Computed values

At the r²SCAN+D3(BJ) level, ZnRh2La2(001) surface in C2/c, #15 (7.7 Å film) shows a surface formation energy of 1.55 J m⁻².